Computed values

crystal  symmetry  system  theory  result
BiAl(BO3)2  R-3  -  G0W0 with spin-orbit coupling  computed band gap 5.29 eV
Li2BaTe2  I4/mmm, no. 139  (1 0 3) surface  r²SCAN  ionization potential 4.53 eV